First-principles data

## initially bare rutile TiO2(110), after replacing 2.6 O per nm² by 2 Br each, removal of one surface atom as TiBr4(g), 1.15 nm² cell
RPBE//r²SCAN+rVV10 results
remark: not checked against measurements; a rebuilt layer, which a real surface needn't reach; an upper bound; sensitive to the slab's thickness
removal energy (at the easiest site found, with any ligands taken from the surface): 0.25 eV